DFT results

LAK + Landauer transport gives the asymmetric 33.6° grain boundary (-2 -13 5)/(-3 -3 2) (Σ33) in fcc Cu (remark: the same calculation in r2SCAN missed its lab check) a RA product of 0.212 fΩ m², an average reflection probability R for electrons incident from the (-2 -13 5) grain of 20.3 %, an average reflection probability R for electrons incident from the (-3 -3 2) grain of 18.3 % and a Landauer conductance per unit area of 0.9104 ×10¹⁵ S/m².
r2SCAN + Landauer transport gives the hcp Ru(0001)/15.8 O atoms per nm²/hcp Ru(0001) junction (stack given from the bottom upwards, close-packed rows aligned) (remark: this method missed its lab check on sharp joins of pure metals; an idealized interface) a RA product of 0.733 fΩ m², a R̄ of 55.4 % and a Landauer conductance per unit area of 0.7565 ×10¹⁵ S/m².
r2SCAN + Landauer transport predicts that the Σ13 (510)[001] symmetric tilt grain boundary in bcc W (remark: this method missed its lab check) has a RA product of 0.774 fΩ m², a R̄ of 40.5 % and a Landauer conductance per unit area of 0.5233 ×10¹⁵ S/m².
r2SCAN + Landauer transport predicts that the asymmetric 33.6° grain boundary (-2 -13 5)/(-3 -3 2) (Σ33) in fcc Rh (remark: this method missed its lab check) has a RA product of 0.474 fΩ m², an average reflection probability R for electrons incident from the (-2 -13 5) grain of 53.5 %, an average reflection probability R for electrons incident from the (-3 -3 2) grain of 50.6 % and a Landauer conductance per unit area of 1.099 ×10¹⁵ S/m².